{"compound": "Au", "space_group": "Fm-3m", "system": "bound vacancy–nitrogen pair, N in 3-fold Au coordination", "method": "r2SCAN", "shortest N-Au distance [Å]": 2.08, "distance of N from the nearest ideal Au site (a vacated one) [Å]": 1.34}